{"compound": "Ne–Fe pair (neutral atoms, isolated)", "system": "lowest state found, head-on (180° c.m. scattering), c.m. energies", "method": "scalar-relativistic Hartree-Fock", "remark": "not checked against measurements", "turning-point distance for a collision energy of 1 eV [Å]": 2.075, "turning-point distance for a collision energy of 3 eV [Å]": 1.661, "turning-point distance for a collision energy of 10 eV [Å]": 1.352, "turning-point distance for a collision energy of 30 eV [Å]": 1.112, "turning-point distance for a collision energy of 100 eV [Å]": 0.829, "turning-point distance for a collision energy of 300 eV [Å]": 0.591}
{"compound": "Yb-doped tetragonal (P42/nmc) ZrO2 with Yb on 12.5% of cation sites and compensating vacancies on 3.12% of O sites", "system": "relaxed lattice parameters and positions (zero stress), one Zr28Yb4O62 SQS, no configurational averaging", "method": "HSE06 on r2SCAN+rVV10 geometries", "remark": "not checked against measurements; 4f levels left out", "ΔE_HOMO relative to the polar Pca2_1 phase, aligned at the anions [eV]": -0.07, "lowest unoccupied level relative to that of the polar Pca21 phase, aligned at the anions [eV]": 0.31}
{"compound": "2H-tungsten(IV) sulfide", "space_group": "P63/mmc", "system": "lead atom occupying a tungsten lattice site (Pb_W)", "method": "r2SCAN+rVV10", "QTAIM charge of the Pb atom with the defect in the -1 charge state [e]": 1.20, "QTAIM charge of the Pb atom with the defect in the -2 charge state [e]": 1.19}
{"compound": "reaction between HCl and Zn(OH)(OSn(OH)3)(H2O)2 in water yielding SnCl(OH)3 and Zn(OH)2(H2O)2", "system": "1 mol dm⁻³ in pure water, undissociated forms, no explicit solvent", "method": "PBE0-D3(BJ)/SMD//B3LYP-D4", "remark": "checked against only a few measurements", "reaction free energy at 25 °C [kJ mol⁻¹]": -56.8}
{"compound": "amorphous Si3N4 with 4.3 NH2 and 4.3 NH per nm²", "system": "reaction C4H11N* → C4H8 + H2N* + H* at a full inhibitor layer of butylamine (bound by BuNH2 → C4H11N*; 1.7 per nm²), 1.16 nm² cell", "method": "transition-state theory on optB88-vdW//r2SCAN+rVV10", "remark": "r2SCAN+rVV10 missed its lab check on layers' densities and losses; its edge-sharing tetrahedra may be unusually reactive; one patch of a glass that a learned potential made; other bonds change too; the slab has a lower form", "log10 of the reverse rate constant in s⁻¹ at 250 °C": -7.0, "Arrhenius activation energy of the gaseous product's desorption step, 250 °C [eV]": 0.49, "common logarithm of k_des in s⁻¹ for the volatile product at 250 °C": 11.4}
{"compound": "CoPdP", "space_group": "P4/nmm", "method": "r2SCAN", "lattice parameter along the a axis [Å]": 3.585, "length of lattice vector c [Å]": 5.798}
{"compound": "charge-compensated Y/Ti co-doped polar orthorhombic Hf0.5Zr0.5O2 (Pca2_1) with Y on 6.25% and Ti on 3.12% of cation sites and vacancies on 1.56% of O sites", "system": "zero stress, single Zr15Hf14Y2TiO63 SQS cell, homogeneous polarization switching with polar and spacer layers interchanged", "method": "r2SCAN+rVV10", "volume per cation site at the transition state [Å³]": 33.65, "calculated band gap (at the transition state) [eV]": 3.19}
{"compound": "amorphous Ga-Zn mixed oxide with a molar Ga-to-Zn ratio of 1:5", "system": "Zn atom (bonded to 4 O; 3.44 Å from the defect) at an O vacancy (charge 0; the missing O was bonded to 4 Zn; nearest metals Zn at 1.5 Å, Zn at 1.7 Å, Zn at 2.0 Å, Zn at 2.1 Å and Zn at 2.8 Å)", "method": "LAK on r2SCAN geometries", "remark": "such values missed their lab check; a learned potential made the glass", "C_Q (e²qQ/h) of ⁶⁷Zn [MHz]": 18.9}